{"formula": "reaction Ti(CH3)2Cp2* → Ti(CH3)Cp2* + CH3* on Si-terminated C54-TiSi2(111) precovered with 8.8 Cl per nm²", "case": "surface cell area 1.82 nm²", "xc": "optB88-vdW//rev-vdW-DF2", "remark": "the same calculation in rev-vdW-DF2 missed its lab check on clean surfaces' barriers; the barrier may be far too high, as the path may not begin at the reactant's lowest pose; the surface itself rearranges; counts from the reactant's rearranged layer; the top may be too high, as its layer is in a higher form than the reactant's; may include a further rebuilding of the surface; any barrier to entering the layer is left out; no saddle, and the path may rise further", "E_max(proposed path) − E(gas-phase reactant) [eV]": -0.15}
{"formula": "the reaction O3* → O2* + O* on Ru(10-15) precovered with 1.8 (Cp) per nm²", "case": "1.69 nm² cell", "xc": "RPBE//rev-vdW-DF2", "remark": "the layer rearranges into a higher form than its reference, and a lower one may exist; no saddle, as the path falls straight to the products; a reactant or product has no intact minimum", "E_max(proposed path) − E(gas-phase reactant) [eV]": -3.35}